Calculated properties

Compound	Space group	System	Functional	Result
(110) CuSn4 surface	Ccce	5.6 Å thick	revPBE	DOS near EF (about ±0.2 eV) 0.394 states/eV per atom
AsBiInSbSeTe5	Pm	-	PBE+D3(BJ)	Bi–neighbour distance averaged over the 6 closest atoms 3.104 Å; In–neighbour distance averaged over the 6 closest atoms 2.966 Å